Calculated properties

With r2SCAN+rVV10, we obtain for YNi4PSe4 (space group R-3m) (remark: the magnetic order is undecided) a net magnetization of 0.02 Bohr magnetons per atom.